{"compound": "CuPtRhSc", "space_group": "Pmmm", "method": "DFT-r2SCAN", "mean Bader basin volume (Sc) [Å³]": 9.3, "mean Bader basin volume (Rh) [Å³]": 17.4, "mean Bader basin volume (Pt) [Å³]": 19.9, "mean Bader basin volume (Cu) [Å³]": 12.1}
{"compound": "Ga2HfMn", "space_group": "P4/mmm", "method": "DFT-r2SCAN", "mean Bader basin volume (Hf) [Å³]": 14.9, "mean Bader basin volume (Mn) [Å³]": 14.5, "mean Bader basin volume (Ga) [Å³]": 18.1}